We ran r2SCAN on HfTiIr2As2 (Pm) and found that its avg. Bader vol. (Hf) is 13.5 Å³, its avg. Bader vol. (Ti) is 10.3 Å³, its avg. Bader vol. (Ir) is 22.5 Å³ and its avg. Bader vol. (As) is 19.7 Å³.
We ran r2SCAN on RbMgZnF6 (Imma) and found that its avg. Bader vol. (Rb) is 29.6 Å³, its avg. Bader vol. (Mg) is 4.4 Å³, its avg. Bader vol. (Zn) is 7.2 Å³ and its avg. Bader vol. (F) is 15.1 Å³.
We ran r2SCAN on Pd5HgSe (P4/mmm) and found that its avg. Bader vol. (Pd) is 16.5 Å³, its avg. Bader vol. (Hg) is 17.6 Å³ and its avg. Bader vol. (Se) is 15.8 Å³.
We ran r2SCAN+rVV10 on BaSr3I8 (R-3m) and found that its avg. Bader vol. (Ba) is 29.3 Å³, its avg. Bader vol. (Sr) is 20.8 Å³ and its avg. Bader vol. (I) is 57.0 Å³.
We ran r2SCAN+rVV10 on plutonium diantimonide (Cmce) and found that its avg. Bader vol. (Pu) is 22.5 Å³ and its avg. Bader vol. (Sb) is 30.4 Å³.
We ran r2SCAN on CuInTiSe3 (P21/m) and found that its avg. Bader vol. (Cu) is 12.9 Å³, its avg. Bader vol. (In) is 27.1 Å³, its avg. Bader vol. (Ti) is 9.9 Å³ and its avg. Bader vol. (Se) is 28.4 Å³.
We ran r2SCAN on Ta6PdAu (Pm-3) and found that its avg. Bader vol. (Ta) is 16.3 Å³, its avg. Bader vol. (Pd) is 19.9 Å³ and its avg. Bader vol. (Au) is 22.1 Å³.
When K4PuF10 (C2/m) is calculated with r2SCAN+U, the avg. Bader vol. (K) is 18.9 Å³, the avg. Bader vol. (Pu) is 13.9 Å³ and the avg. Bader vol. (F) is 15.7 Å³.